With SevenNet-0 (machine-learned potential), we obtain for the AlCo₂Ta₂(100) surface (space group P4/mbm) (d_slab = 13.6 Å) an E_surf of 2.09 J/m^2.